| crystal | symmetry | method | result | measured |
|---|---|---|---|---|
| chalcopyrite copper gallium sulfide | - | PET-OMAD-S (machine-learned potential) | single-crystal elastic constant C44 48.54 GPa; polycrystalline Poisson's ratio ν (Hill average) 0.320; polycrystalline longitudinal sound velocity 5.355 km/s; transverse sound velocity v_t of the polycrystalline aggregate 2.758 km/s; Debye characteristic temperature from elastic data 349.1 K | Debye temperature = 356 K (T to 0 K limit) |
| tetragonal Ag2AlCu | I-4m2 | PBEsol | single-crystal elastic constant C44 56.46 GPa; unscreened plasma energy averaged over polarisation directions 7.920 eV; in-plane Drude plasma frequency 8.411 eV; free-carrier plasma energy in the c direction 6.835 eV; ρ_0λ averaged over transport directions 9.052 10⁻¹⁶ Ω m²; basal-plane ρλ 8.174 10⁻¹⁶ Ω m² | - |